DFT results

[r2SCAN meta-GGA] Zn9Ni4Zr11 (Cmmm, orthorhombic): number of 4d electrons per zirconium atom in filled states = 3.4, DOS-weighted average of E − EF over occupied Zr 4d states = -1.97 eV, number of 3d electrons per nickel atom in filled states = 8.8, DOS-weighted average of E − EF over occupied Ni 3d states = -2.69 eV, number of 3d electrons per zinc atom in filled states = 9.9, DOS-weighted average of E − EF over occupied Zn 3d states = -7.19 eV
[r²SCAN+U] MnLiAs2O7 (P1, triclinic): number of 3d electrons per manganese atom in filled states = 4.9, occupied Mn 3d band center relative to the valence band maximum = -3.54 eV, number of 4s electrons per arsenic atom in filled states = 0.5, occupied As 4s band center relative to the valence band maximum = -9.56 eV, number of 4p electrons per arsenic atom in filled states = 1.2, occupied As 4p band center relative to the valence band maximum = -5.66 eV
[r2SCAN meta-GGA] MoMn3Ni12 (P4/mmm): number of 4d electrons per molybdenum atom in filled states = 5.4, DOS-weighted average of E − EF over occupied Mo 4d states = -3.65 eV, number of 3d electrons per manganese atom in filled states = 5.7, DOS-weighted average of E − EF over occupied Mn 3d states = -2.62 eV, number of 3d electrons per nickel atom in filled states = 8.8, DOS-weighted average of E − EF over occupied Ni 3d states = -2.25 eV
[r2SCAN meta-GGA] Sr2AgGe (P21/m): number of 4d electrons per silver atom in filled states = 9.9, DOS-weighted average of E − EF over occupied Ag 4d states = -4.95 eV, number of 4s electrons per germanium atom in filled states = 1.7, DOS-weighted average of E − EF over occupied Ge 4s states = -7.96 eV, number of 4p electrons per germanium atom in filled states = 4.1, DOS-weighted average of E − EF over occupied Ge 4p states = -1.45 eV